Computed values

Compound  Symmetry  Theory  Result
Li₄PbSnSr₂  #25  r2SCAN meta-GGA  principal EFG component Vzz at the Pb site 18.9 ×10²¹ V/m²; EFG asymmetry parameter η at the Pb site 0.04; principal EFG component Vzz at the Sn site 7.61 ×10²¹ V/m²; EFG asymmetry parameter η at the Sn site 0.04
C₁₂H₂₂O₆Zn  #2  r²SCAN+rVV10  ΔHf -0.43 eV/atom
Cr₄CuPt₁₅  #123  r2SCAN meta-GGA  average Bader volume per Cr atom 9.4 Å3; average Bader volume per Pt atom 16.5 Å3; average Bader volume per Cu atom 10.0 Å3
Mg₂Pt₃Ti₂  #160  r2SCAN meta-GGA  R at λ = 450 nm 42 %; R at λ = 550 nm 52 %; R at λ = 633 nm 60 %; R at λ = 650 nm 61 %
Mn5OF11  P1  r²SCAN+U  elastic stiffness C24 -2.3 GPa; elastic stiffness C25 -1.0 GPa; elastic stiffness C26 1.3 GPa; elastic stiffness C34 -5.9 GPa; elastic stiffness C35 -1.3 GPa; elastic stiffness C36 3.5 GPa
Ca₂PdPt₃  #166  r2SCAN meta-GGA  ε″ (interband, 0.5 eV) 63; ε″ (interband, 0.75 eV) 32; ε″ (interband, 1 eV) 24; ε″ (interband, 1.25 eV) 31; ε″ (interband, 1.5 eV) 32; ε″ (interband, 2 eV) 15
Co4Ni7Pt  P-1  r2SCAN meta-GGA  Js 1.14 T; degree of spin polarisation at the Fermi energy -65 %
AsAuSc₂  #63  r2SCAN meta-GGA  plasma energy 3.12 eV; √⟨v_F²⟩ 4.50 ×10⁵ m/s; ρλ 26.1 ×10⁻¹⁶ Ω m²; minimum plasma frequency 1.19 eV; largest principal value of ωp 4.02 eV; resistivity–mean free path product along the best axis 15.6 ×10⁻¹⁶ Ω m²